Simulation summary

compound	space group	case	method	result
monoclinic Ca5MnCl12	C2/m	-	r2SCAN+U+rVV10	shear elastic modulus 11 GPa; Young's modulus 27 GPa
cubic Dy5Mg24	I-43m	-	DFT-r2SCAN	shear elastic modulus 23 GPa; Young's modulus 59 GPa
rhombohedral Sc2Mg12N3	R-3m	spin-orbit: if heavy	DFT-r2SCAN	ρph(300 K) along the best-conducting direction (r2SCAN, SOC-corrected where applicable) 7.26 μΩ-cm; r2SCAN electrical resistivity anisotropy ratio (max/min, including any SOC correction) 174.76; phonon contribution to the resistivity at 77 K from Ziman's formula with the r2SCAN functional and any spin-orbit coupling (SOC) correction 1.27 μΩ-cm; d ln ρe-ph/dT at T = 300 K (r2SCAN, SOC-corrected where applicable) 0.384 % per K; electron transport relaxation time τtr at 300 K (Drude model, r2SCAN, incl. any SOC correction) 21.2 fs; ħω_p (r2SCAN, incl. any SOC correction) 4.61 eV
monoclinic Cu3Ge15O26	Pm	-	DFT-r2SCAN	heat of formation -1.56 eV/atom